DD-RSH-CAM predicts that Si in an interstitial position in Al$_{7}$BN$_{8}$ in Cm (alloy with an ordered atomic arrangement) (remark: a lower state may be missing; a charge may not be stable; the carriers may be the host's own; not converged with the cell's size; this method missed its lab check) has a charge-state transition level (−2/−3) referenced to the VBM of 5.87 eV and a charge-state transition level (−2/−3) under the CBM of 0.03 eV.